Simulation summary

| compound | space group | method | result |
|---|---|---|---|
| potassium hexafluorocuprate(III) (K3CuF6) | P21/c | DFT (r2SCAN) | energy above the convex hull 0.0 meV atom⁻¹; cohesive energy 3.74 eV atom⁻¹; density ρ 3.07 g/cm³ |
| Ti6AgSb2 | P-62m | DFT (r2SCAN) | net spin magnetisation including spin-orbit coupling 0.00 μB per formula unit |
| Cs2AgAmCl6 | Fm-3m | r2SCAN+rVV10 | energy separation to the next valence band of the same spin 0.00 eV |
| C6H14ClNO3Zn | P-1 | r2SCAN+rVV10 | magnitude of the Zn quadrupole coupling constant 15.9 MHz; highest pure quadrupole resonance frequency of zinc 4.68 MHz; Cl-site Vzz 9.73 ×10²¹ V/m²; chlorine electric field gradient (EFG) asymmetry parameter 0.01; magnitude of the Cl quadrupole coupling constant 19.2 MHz; highest pure quadrupole resonance frequency of chlorine 9.61 MHz |